Simulation summary

r2SCAN+D3(BJ) gives a sheet of In2TeSe (space group R3m) (3 layers) a direction-averaged hole mass m_h (harmonic mean) of 1.134 mₑ. mBJ predicts that Lu3InAl4O12 (space group R3) has a direction-averaged hole mass m_h (harmonic mean) of 2.442 mₑ. GLLB-SC predicts that SnGe4Te5 (space group Cm, monoclinic) has a direction-averaged hole mass m_h (harmonic mean) of 0.070 mₑ. DFT (PBEsol) gives Sb2NbAsO10 (space group Amm2) a direction-averaged hole mass m_h (harmonic mean) of 1.855 mₑ. rev-vdW-DF2 predicts that a sheet of WMoTe4 (space group C2/m) (2 layers) (remark: doubtful) has a direction-averaged hole mass m_h (harmonic mean) of 0.551 mₑ. DFT (LDA) gives BN (space group Fmm2, orthorhombic) a direction-averaged hole mass m_h (harmonic mean) of 0.894 mₑ. DFT (LDA) gives ScNbN2Br2 (space group Pmm2) (remark: doubtful) a direction-averaged hole mass m_h (harmonic mean) of 0.408 mₑ. DFT (PBEsol) gives CsNiCl3 (space group P63/mmc, hexagonal) (remark: doubtful) a direction-averaged hole mass m_h (harmonic mean) of 1.568 mₑ.